La₇CeAg₈O₁₆ [R3̄m, rhombohedral] / B3LYP / average volume per atom: 20 A^3/atom
Pd7Ag2 [P-31m], (2-1-12) surface / RPBE / workfunction: 4.7 eV
SrZn₂O₃ [Pnma, orthorhombic] / DFT (r2SCAN) / electronic dielectric permittivity εel (r2SCAN meta-GGA): 3.95
HfNbB₃ [Cmcm, orthorhombic], (101) surface / DFT (r2SCAN) / workfunction: 4.0 eV
TmCuS₂ [Pnma, orthorhombic], (101) surface / DFT (r2SCAN) / E_surf: 0.6 J m-2
Pt₃Sn₂Sb₄ [Pm, monoclinic], neutral vacancy on the antimony sublattice (V_{Sb}), Sb-rich / DFT (r2SCAN) / ΔEf: 2.2 eV
Li₂In₂SiSe₆ [Cc, monoclinic], (010) surface, atoms: as cut, against: water / r²SCAN+rVV10 / ionization potential (semilocal DFT): 5.88 eV / E_vac − E_CBM (semilocal DFT): 3.95 eV
Hf7SiO16 [P1], ion: H, by: interstitial, directions: 1 / a learned potential (on structures that it relaxed and DFT didn't) / MLIP migration barrier of interstitial H along the lowest-energy path: 1.12 eV
perovskite InCrO₃ / hybrid DFT (HSE06) / calculated smallest direct gap: 3.33 eV
Ag2HgGeTe3Se [Cm] / r²SCAN+rVV10 / magnetization M: 0.0 μB/atom
TiNi₂Cu [Pmmn, orthorhombic], (100) surface, spin polarization neglected / r²SCAN+rVV10 / workfunction: 4.7 eV
SrBi2O6 [P-31m] / hybrid DFT (HSE06) / calculated smallest direct gap: 2.90 eV / calculated Eg (with SOC): 2.79 eV [experiment: optical gap = 1.93 eV (diffuse reflectance)]